Q: What does RPBE//rev-vdW-DF2 give for the reaction NH3* + I* → NH2* + HI* on Mo/N-terminated β-Mo2N(001) (remark: the program warned about an electronic state)?
A: The ΔE‡ from the separately adsorbed reactants is 2.27 eV.

Task: estimate the rev-vdW-DF2 result for the surface step CH2C(O)O* + O* → CHC(O)O* + OH* on the (321) face of molybdenum (remark: this method missed its lab check).
Answer: ΔE‡ from the separately adsorbed reactants 1.25 eV

Task: estimate the r2SCAN+rVV10//rev-vdW-DF2 result for AlCl(ad) + H(ad) → Al(ad) + HCl(ad) on Al/Ir-terminated IrAl(110) (remark: the same calculation in rev-vdW-DF2 missed its lab check; the top lies below the separated reactants or products).
Answer: ΔE‡ from the separately adsorbed reactants 2.66 eV

Q: What does rev-vdW-DF2 give for the surface step CH3NC(CH3)O* + O* → CH3C(O)NCH2* + OH* on the (111) face of rhodium (remark: this method missed its lab check)?
A: The ΔE‡ from the separately adsorbed reactants is 1.37 eV.

Task: estimate the optB88-vdW//rev-vdW-DF2 result for the reaction Ir(cod)(Cp)* + O* → Ir(cod)* + cyclo[CH(O)CHCHCHCH]* on Ir(211) (cod: 1,5-cyclooctadiene) (remark: the same calculation in rev-vdW-DF2 missed its lab check; the path may rise further; a much lower path may exist; only an estimate, as no saddle converged).
Answer: ΔE‡ from the separately adsorbed reactants 1.64 eV

Q: What does optB88-vdW//rev-vdW-DF2 give for the reaction Al(N(CH3)2)3* + ScCp2Cl* → Al(N(CH3)2)3Cl* + ScCp2* on Al/Sc-terminated Al3Sc(111) (remark: the same calculation in rev-vdW-DF2 missed its lab check)?
A: The ΔE‡ from the separately adsorbed reactants is 1.30 eV.

Task: estimate the optB88-vdW//rev-vdW-DF2 result for the reaction Zn(C2H5)2F* + RuF4* → Ru(C2H5)F4* + Zn(C2H5)F* on Ru(0001) (remark: the same calculation in rev-vdW-DF2 missed its lab check; only an estimate, as no saddle converged).
Answer: ΔE‡ from the separately adsorbed reactants 0.55 eV

Q: What does r2SCAN+rVV10//rev-vdW-DF2 give for the surface step CH3CH(CH2)NC(CH3)O* + O* → CH3CH(CH)NC(CH3)O* + OH* on the (0001) face of cobalt (remark: the same calculation in rev-vdW-DF2 missed its lab check)?
A: The ΔE‡ from the separately adsorbed reactants is 1.11 eV.

Q: What does r2SCAN+rVV10//rev-vdW-DF2 give for the surface step CCCH2O* + O* → CCCHO* + OH* on the (111) face of copper (remark: the same calculation in rev-vdW-DF2 missed its lab check)?
A: The ΔE‡ from the separately adsorbed reactants is 0.92 eV.

Q: What does rev-vdW-DF2 give for the reaction N2H4* + Cl* → NH2NH* + HCl* on Ni(111) (remark: this method missed its lab check; probably too high; only an estimate, as no saddle converged)?
A: The ΔE‡ from the separately adsorbed reactants is 1.36 eV.

Q: What does RPBE//rev-vdW-DF2 give for Al(C2H5)2* + RhCl(PF3)2* → Al(C2H5)2Cl* + Rh(PF3)2* on RhAl(110) (Al/Rh termination) (remark: only an estimate, as no saddle converged)?
A: The ΔE‡ from the separately adsorbed reactants is 0.34 eV.

Task: estimate the RPBE//rev-vdW-DF2 result for the reaction AlH(CH3)2* + TiCl4* → AlH(CH3)2Cl* + TiCl3* on the Al-terminated Al3Ti(110) surface (remark: the program warned about an electronic state).
Answer: ΔE‡ from the separately adsorbed reactants 0.59 eV

Q: What does optB88-vdW//rev-vdW-DF2 give for the surface reaction Ti(NH)Cl(ads) + H(ads) → Ti(NH)(ads) + HCl(ads) on N/Ti-terminated TiN(100) (remark: the same calculation in rev-vdW-DF2 missed its lab check; the saddle is only one stage's, and another may be higher; freeing the products takes more than this barrier; a lower minimum lies just before the saddle; DFT didn't follow the whole path; a reactant or product has no intact minimum)?
A: The ΔE‡ from the separately adsorbed reactants is 2.48 eV.

Task: estimate the RPBE//rev-vdW-DF2 result for the NH* + O* → OH* + N* step on the Al-terminated (100) facet of RuAl (remark: a lower minimum lies just before the saddle).
Answer: ΔE‡ from the separately adsorbed reactants 0.72 eV

Task: estimate the r2SCAN+rVV10//rev-vdW-DF2 result for the reaction Ni(tmeda)Cl2* + H* → Ni(tmeda)Cl* + HCl* on Ni-terminated δ-Ni2Si(100) (axes b < a < c) (tmeda: tetramethylethylenediamine) (remark: the same calculation in rev-vdW-DF2 missed its lab check; only an estimate, as no saddle converged).
Answer: ΔE‡ from the separately adsorbed reactants 0.90 eV

Q: What does RPBE//rev-vdW-DF2 give for the reaction Ir(Me-amd)* + H* → Ir* + HMe-amd* on Si-terminated IrSi(011) (axes b < a < c) (HMe-amd: N,N'-dimethylacetamidine, Me-amd: N,N'-dimethylacetamidinate) (remark: the saddle is only one stage's, and another may be higher; a lower minimum lies just before the saddle; DFT didn't follow the whole path)?
A: The ΔE‡ from the separately adsorbed reactants is 1.05 eV.